Calculated properties

pristine (010) facet of Pnma NiSi (smallest lattice constant b), surface Ni atom (bonded to 5 Si, and to Ni of the adsorbate; 0.1 Å below the adsorbate-free surface's top heavy atom) beside reacted Ni(CO)4 (split into C3NiO3 (on Ni and Si) and CO (on Ni)), surface concentration Γ = 0.89 nm⁻² by PBEsol ΔSCF on r2SCAN+rVV10 geometries (remark: its lab check passed, but had no case like this; the thin slab distorts; the surface is metastable, as it has a lower form; other products may be lower) -> core-level Ni 2p3/2 binding-energy shift (relative to the substrate's own line) -0.69 eV